monoclinic Sc2GeHfO7 (space group Cm, #8) / GGA-PBEsol / ΔHf -3.0 eV/atom